{"compound": "tetragonal ZrTiSnO6", "space_group": "P42nm", "system": "Sn-119 Mossbauer data", "method": "r2SCAN", "isomer shift against CaSnO3 or SnO2 (Sn) [mm/s]": 0.06, "quadrupole splitting (Sn) [mm/s]": 0.40, "field gradient Vzz (Sn) [×10²¹ V/m²]": -4.83, "field gradient's asymmetry (Sn)": 0.06}
{"compound": "triclinic C26H26Cu2N8O8", "space_group": "P-1", "method": "r2SCAN+rVV10", "elastic constant (C45) [GPa]": -0.8, "elastic constant (C46) [GPa]": -0.2, "elastic constant (C56) [GPa]": -0.8}